{"formula": "ScIrCoGa", "sg": "F-43m", "case": "(110) surface, 10.7 Å film", "xc": "LDA", "remark": "doubtful", "spin polarization P close to the Fermi level [%]": -3.84}
{"formula": "Ag₃Ni₃TeO₈", "sg": "No. 12", "case": "neutral antisite nickel on the silver sublattice (Ni_{Ag}) (site 1 of 2), supercell size: 30 atoms", "xc": "r²SCAN", "remark": "doubtful: the average over energy may be far from the value at the Fermi level itself, and can even change the other way", "spin polarization P close to the Fermi level [%]": 49.07}
{"formula": "C15 YbNi₂", "case": "neutral ytterbium vacancy (V_{Yb}), supercell size: 24 atoms", "xc": "HSE06", "spin polarization P close to the Fermi level [%]": -43.42, "net spin magnetisation per cell [Bohr magnetons]": 7.444, "maximum site-projected spin moment [Bohr magnetons]": 0.976}
{"formula": "MnAu₅Cu", "sg": "No. 123", "xc": "r²SCAN", "remark": "doubtful", "spin polarization P close to the Fermi level [%]": -10.46}
{"formula": "Ba₃Fe₂SnO₉", "sg": "No. 123", "case": "zinc replacing iron (Zn_{Fe}), substituted fraction x = 1/4", "xc": "PBEsol", "remark": "doubtful", "spin polarization P close to the Fermi level [%]": 4.59}
{"formula": "ErSeI", "sg": "No. 59", "xc": "rVV10", "remark": "not the ground state", "spin polarization P close to the Fermi level [%]": -82.28, "maximum site-projected spin moment [Bohr magnetons]": 2.765}
{"formula": "MnNi₂Zn(110) surface", "sg": "No. 225", "case": "6.0-Å-thick slab", "xc": "HISS", "remark": "doubtful", "spin polarization P close to the Fermi level [%]": 10.35}
{"formula": "MnGaGe(001) surface", "sg": "No. 139", "case": "11.5-Å-thick slab", "xc": "r²SCAN", "remark": "doubtful", "spin polarization P close to the Fermi level [%]": -14.21}